Simulation summary

- molybdenite (molybdenum disulfide) in P63/mmc, no. 194, Cr interstitial (Cr(i)): HSE06 hybrid DFT (remark: this charge state isn't settled) nearest-neighbour Cr–S distance, charge state +2 2.42 angstrom, nearest-neighbour Cr–S distance, charge state +1 2.47 angstrom, nearest-neighbour Cr–S distance, charge state -2 2.45 angstrom
- Cr on W's site beside a vacancy of S in free-standing monolayer 2H-WS2: HSE06 hybrid DFT (remark: such sites, shapes and spins missed their lab check) nearest-neighbour Cr–S distance in charge state +1 2.30 angstrom, atomic charge of Cr by Bader partitioning, total charge +1 1.16 e, nearest-neighbour Cr–S distance in charge state 0 2.30 angstrom, atomic charge of Cr by Bader partitioning, total charge 0 1.17 e, nearest-neighbour Cr–S distance in charge state -1 2.30 angstrom, atomic charge of Cr by Bader partitioning, total charge -1 1.15 e